Simulation summary

* Li2HfTeO6 (No. 146), sulfur substitutional on oxygen (4-fold site), 1/24 substitution: HSE06 hybrid DFT cell parameter a 5.200 Å, c 13.90 Å, mean dopant-site bond length (CN = 4) 2.362 Å, relative change in mean atomic volume 3.075 %
* Sc3Zr (No. 123), (1 1 0) slab, film 9.0 angstroms in thickness: DFT-LDA average DOS within approximately ±0.2 eV of the Fermi level 1.725 states/eV per atom